Computed values

Calculations on the (010) surface plane of Hf-Ta-Pt compound Hf₂TaPt₆ [Cmcm] with r2SCAN yield a surface energy σ of 1.70 J/m².

Calculations on the (11-1) surface plane of Cd₂Ge₃TeS₅ [Cc] with r2SCAN yield a surface energy σ of 0.22 J/m².

Calculations on the (11-20) surface of Au3SbS3 [R3c] with r²SCAN+rVV10 yield a surface energy σ of 0.58 J/m².

With r²SCAN+rVV10, we obtain for the (121) surface plane of MgAl₂SiP₄ [I-4] a surface energy σ of 1.15 J/m².

Calculations on the (4-3-11) surface plane of Ge₃Ir₂S₃ [R-3] with r²SCAN+rVV10 (remark: may be polar) yield a surface energy σ of 1.32 J/m².

Calculations on the (111) surface plane of MgIrH₂ (magnesium iridium hydride) [P4/mmm] with PBEsol yield a surface energy σ of 1.07 J/m².

Calculations on the (001) surface of CsCdSb [P4/nmm] with r2SCAN yield a surface energy σ of 0.08 J/m².

Calculations on the (11-20) surface plane of Li₄Mo₃CrSi₄B₄P₁₆ [R3m] (spin-restricted) with r2SCAN yield a surface energy σ of 1.44 J/m².

Calculations on the (21-30) surface plane of Ca-Cu-Au compound CaCu₄Au [P-6m2] with r2SCAN yield a surface energy σ of 1.26 J/m².

Calculations on the (211) surface plane of Ta₃B₂ (tantalum boride) [P4/mbm] with r2SCAN yield a surface energy σ of 3.44 J/m².

With r2SCAN, we obtain for the (310) surface plane of MoB₂O₆ [C2] (remark: perhaps lowered by a distortion) a surface energy σ of 0.91 J/m².

With LDA, we obtain for the (10-11) surface of ScNiIn [P-62m] (no spin) a surface energy σ of 1.59 J/m².

Calculations on the (100) surface plane of Y₃NTe₃ [P2₁/c] with r²SCAN+rVV10 yield a surface energy σ of 0.78 J/m².

With r²SCAN+rVV10, we obtain for the (211) surface of Be2GeS4 [I-4] (remark: may be polar) a surface energy σ of 0.92 J/m².

With PBEsol, we obtain for the (110) surface plane of fluorite-type CuAl₂ [Fm-3m] a surface energy σ of 1.45 J/m².

Calculations on the (010) surface plane of CaPtO₃ (calcium platinum oxide) [Cmcm] with r2SCAN yield a surface energy σ of 1.66 J/m².

Calculations on the (101) surface plane of CuAlAs₂ (copper aluminum arsenide) [P-42₁m] with r2SCAN yield a surface energy σ of 0.56 J/m².

With r2SCAN, we obtain for the (10-13) surface plane of KInW₂O₈ (potassium indium tungsten oxide) [P-3m1] a surface energy σ of 0.39 J/m².

Calculations on the (10-11) surface of GaN [R3m] with r2SCAN (remark: may be polar) yield a surface energy σ of 2.39 J/m².

With r²SCAN+rVV10, we obtain for the (31-1) surface plane of Cs₃AsTe₃ [C2/c] a surface energy σ of 0.24 J/m².

With r2SCAN, we obtain for the (10-1) surface plane of V₂CrMnSi (vanadium chromium manganese silicide) [Cm] a surface energy σ of 2.45 J/m².

With r2SCAN, we obtain for the (11-1) surface plane of YTa₂O₅N [Pc] a surface energy σ of 1.57 J/m².

With r2SCAN, we obtain for the (001) surface of Cs2WO3(SeO3) [Pnma] a surface energy σ of 0.20 J/m².

With r2SCAN, we obtain for the (101) surface plane of LiBiS₂ (lithium bismuth sulfide) [I4₁/amd] a surface energy σ of 0.29 J/m².